{"compound": "TiSi2O6", "space_group": "C2/c", "system": "Al_Ti", "method": "HSE", "E(1+/0) - E_VBM [eV]": 0.78, "E_CBM - E(1+/0) [eV]": 4.43, "E(0/1−) - E_VBM [eV]": 1.27, "E_CBM - E(0/1−) [eV]": 3.94}